Calculated properties

Compound; Symmetry; Functional; Square root of the per-axis mean-square displacement (MSD) of Sr at 0 K [Å]; Square root of the per-axis mean-square displacement (MSD) of F at 0 K [Å]
F₂Sr; P6̄2m; DFT-r2SCAN; 0.040; 0.065